DFT results

compound & space group & system & method & surface energy γ [J/m²] \\
\hline
Cu1 Mg2 Ni1 & #225 & (110) surface, 6.5 Å thick film & DFT (LDA) & 1.55 \\